Simulation summary

formula  space group  system  theory  share of the lattice thermal conductivity that is tunnelling between modes at 600 K by the Boltzmann equation in r2SCAN, with one element's mass changed [%]  share of the heat-carrying phonons' scattering that is by four-phonon collisions at 600 K by the Boltzmann equation in r2SCAN, with one element's mass changed [%]  free path beyond which half of the heat is carried at 600 K by the Boltzmann equation in r2SCAN, with one element's mass changed [nm]  lattice thermal conductivity along a at 600 K by the Boltzmann equation in r2SCAN, with one element's mass changed [W/(m K)]  lattice thermal conductivity along b at 600 K by the Boltzmann equation in r2SCAN, with one element's mass changed [W/(m K)]  lattice thermal conductivity along c at 600 K by the Boltzmann equation in r2SCAN, with one element's mass changed [W/(m K)]
Lu$_4$C$_3$  I-43d  temperature: 600, mass of: C, mass: 56.0  Boltzmann equation in r2SCAN, with C's mass set to 56  32  31  2.4  1.62  1.62  1.62